Simulation summary

Task: estimate the DFT (PBEsol) result for YTiN in P4/nmm, tetragonal.
Answer: elastic modulus C33 255.9 GPa, elastic modulus C44 92.06 GPa, Poisson's ratio (Hill) 0.242, v_L (polycrystal) 6.933 km/s, S-wave velocity of the polycrystalline material 4.046 km/s and Debye temperature from elastic wave velocities 533.8 K

Task: estimate the DFT (PBEsol) result for K2CaCdSb2 in P-4m2.
Answer: elastic modulus C33 36.74 GPa, elastic modulus C44 9.77 GPa, Poisson's ratio (Hill) 0.262, v_L (polycrystal) 3.246 km/s, S-wave velocity of the polycrystalline material 1.843 km/s and Debye temperature from elastic wave velocities 189.0 K

Q: What does DFT (PBEsol) give for ScPtGa in P6̄2m, hexagonal?
A: The elastic modulus C33 is 138.1 GPa, the elastic modulus C44 is 63.57 GPa, the Poisson's ratio (Hill) is 0.339, the v_L (polycrystal) is 4.469 km/s, the S-wave velocity of the polycrystalline material is 2.204 km/s and the Debye temperature from elastic wave velocities is 287.1 K.

Q: What does r2SCAN meta-GGA give for SrAg₃Ga in I4mm, tetragonal?
A: The elastic modulus C33 is 73.50 GPa, the elastic modulus C44 is 13.53 GPa, the Poisson's ratio (Hill) is 0.427, the v_L (polycrystal) is 3.249 km/s, the S-wave velocity of the polycrystalline material is 1.163 km/s and the Debye temperature from elastic wave velocities is 138.9 K.

Task: estimate the DFT (PBEsol) result for V2Pt3Zn in P4/mmm.
Answer: elastic modulus C33 356.8 GPa, elastic modulus C44 126.0 GPa, Poisson's ratio (Hill) 0.284, v_L (polycrystal) 5.163 km/s, S-wave velocity of the polycrystalline material 2.834 km/s and Debye temperature from elastic wave velocities 391.6 K

Q: What does DFT (PBEsol) give for LaCu₄Zn₂ in I4/mmm, tetragonal?
A: The elastic modulus C33 is 194.7 GPa, the elastic modulus C44 is 38.50 GPa, the Poisson's ratio (Hill) is 0.320, the v_L (polycrystal) is 4.450 km/s, the S-wave velocity of the polycrystalline material is 2.290 km/s and the Debye temperature from elastic wave velocities is 310.0 K.

Task: estimate the DFT (PBEsol) result for Ta₂VC₂Si in I4mm, tetragonal.
Answer: elastic modulus C33 339.2 GPa, elastic modulus C44 75.07 GPa, orientationally averaged unscreened plasma frequency 2.878 eV, ħω_p,ab 3.470 eV, intraband plasma energy for polarisation parallel to the c axis 0.875 eV and direction-averaged ρλ 22.23 10⁻¹⁶ Ω m²

Q: What does DFT (PBEsol) give for CaY2InN in P4/mmm?
A: The elastic modulus C33 is 145.3 GPa, the elastic modulus C44 is 63.60 GPa, the Poisson's ratio (Hill) is 0.188, the v_L (polycrystal) is 5.633 km/s, the S-wave velocity of the polycrystalline material is 3.490 km/s and the Debye temperature from elastic wave velocities is 409.3 K.

Task: estimate the rVV10 result for Ag2HOCl in P4mm.
Answer: elastic modulus C33 34.56 GPa, elastic modulus C44 5.27 GPa and Poisson's ratio (Hill) 0.456

Q: What does DFT (PBEsol) give for MgB₂S₄ in I4/m, tetragonal?
A: The elastic modulus C33 is 175.8 GPa, the elastic modulus C44 is 15.34 GPa, the Poisson's ratio (Hill) is 0.229, the v_L (polycrystal) is 5.557 km/s, the S-wave velocity of the polycrystalline material is 3.296 km/s and the Debye temperature from elastic wave velocities is 424.3 K.

Task: estimate the DFT (PBEsol) result for ZnRh₂NiC in P4/mmm, tetragonal.
Answer: elastic modulus C33 393.2 GPa, elastic modulus C44 71.38 GPa, Poisson's ratio (Hill) 0.317, v_L (polycrystal) 6.231 km/s, S-wave velocity of the polycrystalline material 3.228 km/s and Debye temperature from elastic wave velocities 472.4 K

Q: What does DFT (PBEsol) give for CGe₃ in P4̄m2, tetragonal?
A: The elastic modulus C33 is 182.2 GPa, the elastic modulus C44 is 83.20 GPa, the Poisson's ratio (Hill) is 0.239, the H_V (empirical estimate) is 9.670 GPa, the v_L (polycrystal) is 5.742 km/s and the S-wave velocity of the polycrystalline material is 3.362 km/s.